Computed values

compound & symmetry & system & functional & remark & formation energy [eV/atom] & expt. \\
\hline
TaWCo$_{3}$Cu & R3m, No. 160 & - & MACE-MPA-0 (machine-learned potential) & - & 0.0 & - \\
Sn$_{3}$Zr$_{2}$SSe$_{9}$ & P3m1, No. 156 & - & r2SCAN+D3(BJ) & - & -0.9 & - \\
ThSi2-type barium digermanide & I4$_{1}$/amd, No. 141 & - & PET-OMAD-S (machine-learned potential) & - & -0.5 & - \\
Sr$_{2}$AsI & R-3m, No. 166 & - & DFT-HSE06 & - & -1.6 & - \\
BaRu$_{2}$SnO$_{6}$ & P4/mmm, No. 123 & - & DFT-PBEsol & doubtful & -1.4 & - \\
CuBiO$_{2}$ & P2$_{1}$/m, No. 11 & - & SevenNet-0 (machine-learned potential) & - & -1.0 & - \\
GaAl3BSb5 & R3m & - & DFT-PBEsol & - & 0.1 & - \\
VNi & P4/nmm, No. 129 & - & MS2 & doubtful: it includes the strain energy of another functional's geometry & -0.2 & - \\
CsMg2Hg2As3 & Pmmm & - & SevenNet-l3i5 (machine-learned potential) & - & -0.4 & - \\
magnesium orthosilicate & P-3m1, No. 164 & - & SOGGA & - & -2.8 & Mg2SiO4 (Pnma): formation enthalpy = -2174 kJ/mol (298 K) \\
Al$_{3}$BiTe$_{2}$ & I4/mmm, No. 139 & - & DFT-r2SCAN & - & -0.1 & - \\
CaAuCd$_{3}$ & I4mm, No. 107 & - & MACE-MPA-0 (machine-learned potential) & - & -0.4 & - \\
W2Pt2AgAu & Imma & - & DFT-PBEsol & - & -0.1 & - \\
Ru3Ag2Co7 & P3m1 & - & DFT-r2SCAN & doubtful: it includes the strain energy of another functional's geometry & 0.2 & - \\
Hf$_{4}$TaSe$_{5}$Te$_{5}$ & P3m1, No. 156 & - & DFT-HSE06 & doubtful: it includes the strain energy of another functional's geometry & -1.1 & - \\
NaBi$_{2}$TaO$_{6}$ & R3, No. 146 & R3 order with 29% unlike pairs & DFT-HSE06 & - & -1.9 & - \\
Cd5Se3Te2 & R-3m & - & MACE-MPA-0 (machine-learned potential) & - & -0.4 & - \\
Y3CoC4 & C2/m & - & r2SCAN+rVV10 & - & -0.4 & - \\
La$_{3}$RuGa & Fmmm, No. 69 & - & PET-OMat-S (machine-learned potential) & - & -0.4 & - \\
SrNiCu4 & P-6m2 & - & DFT-r2SCAN & - & 0.0 & - \\
CaAs & P6$_{3}$/mmc, No. 194 & started as wurtzite & PET-MAD-S 1.6 (machine-learned potential) & - & -0.8 & - \\
Ga$_{6}$AlAsSb$_{6}$ & Imm2, No. 44 & - & GAM & - & -0.1 & - \\
SrAu$_{2}$GeTe$_{4}$ & I222, No. 23 & - & DFT (LDA) & - & -0.4 & - \\
Cs$_{3}$TaO$_{4}$ & I-42m, No. 121 & - & MACE-MPA-0 (machine-learned potential) & - & -2.3 & - \\